Simulation summary

4H-silicon carbide (P6_3mc), Ga on the Si site complexed with O on the C site, 4H polytype, charge 0, spin 1/2, on the hexagonal site of Si and the quasi-cubic site of C, about C1 symmetry, nucleus: Ga with 3 C at 1.96 Å and 1 O at 2.15 Å, part of the defect, 3.37 Å from the atom with the most spin by DD-PBE0 on HSE06 geometries (remark: the isotropic part lacks core polarization) → isotropic ⁶⁹Ga hyperfine coupling a 28.8 MHz, axial ⁶⁹Ga hyperfine coupling b (A∥ = a + 2b) 10.1 MHz
wurtzite GaN (P63mc), As on N's site next to Li on Ga's site, charge -1, spin 1/2, about C3v symmetry, nucleus: Ga with 4 N at 1.89 to 1.97 Å, 3.57 Å from the atom with the most spin, mean of 6 alike by HSE (remark: the isotropic part lacks core polarization) → isotropic ⁶⁹Ga hyperfine coupling a -13.5 MHz, axial ⁶⁹Ga hyperfine coupling b (A∥ = a + 2b) 0.24 MHz
beta-gallium oxide (C2/m), Al on the Ga site complexed with Mg on the Ga site, charge 0, spin 1/2, on the Ga site with 6 O at a mean 2.00 Å and the Ga site with 6 O at a mean 2.00 Å, about C1 symmetry, nucleus: Ga with 4 O at 1.81 to 1.86 Å, 3.23 Å from the atom with the most spin by r2SCAN on HSE06 geometries (remark: the isotropic part lacks core polarization; in a test radical the isotropic part was over 25% off the all-electron value) → isotropic ⁶⁹Ga hyperfine coupling a -16.1 MHz, axial ⁶⁹Ga hyperfine coupling b (A∥ = a + 2b) 0.67 MHz
ordered Hf0.5Zr0.5O2 (Pc), Ga on the Hf site complexed with Y on the Zr site, polar orthorhombic phase, Hf and Zr in alternate (001) planes, charge -1, spin 1/2, about C1 symmetry, nucleus: Ga with 6 O at 1.98 to 2.06 Å, part of the defect, 2.0 Å from the atom with the most spin by PBEsol on HSE06 geometries (remark: this charge is never the stable one; the isotropic part lacks core polarization) → isotropic ⁶⁹Ga hyperfine coupling a -76.0 MHz, axial ⁶⁹Ga hyperfine coupling b (A∥ = a + 2b) 0.65 MHz
gallium arsenide (GaAs), Ti in an interstitial position, charge +2, spin 1, about C3v symmetry, nucleus: Ga with 4 As at 2.38 to 2.56 Å and 1 Ti at 2.66 Å, 2.66 Å from the atom with the most spin, mean of 3 alike by PBEsol on HSE06 geometries (remark: the isotropic part lacks core polarization) → isotropic ⁶⁹Ga hyperfine coupling a 7.59 MHz, axial ⁶⁹Ga hyperfine coupling b (A∥ = a + 2b) 3.97 MHz
gallium phosphide (GaP), Cd on the Ga site complexed with H in an interstitial position, charge -1, spin 1/2, about C3v symmetry, nucleus: Ga with 4 P at 2.33 to 2.37 Å, 7.75 Å from the atom with the most spin, mean of 3 alike by r2SCAN on HSE06 geometries (remark: this charge is never the stable one; the isotropic part lacks core polarization; in a test radical the isotropic part was over 25% off the all-electron value) → isotropic ⁶⁹Ga hyperfine coupling a 45.3 MHz, axial ⁶⁹Ga hyperfine coupling b (A∥ = a + 2b) 1.76 MHz
diamond cubic Si (Fd-3m), Ga on Si's site next to interstitial Mn, charge +1, spin 5/2, about C3v symmetry, nucleus: Ga with 4 Si at 2.33 to 2.49 Å and 1 Mn at 2.47 Å, part of the defect, 2.47 Å from the atom with the most spin by DD-PBE0 on HSE06 geometries (remark: the isotropic part lacks core polarization) → isotropic ⁶⁹Ga hyperfine coupling a -14.3 MHz, axial ⁶⁹Ga hyperfine coupling b (A∥ = a + 2b) -3.38 MHz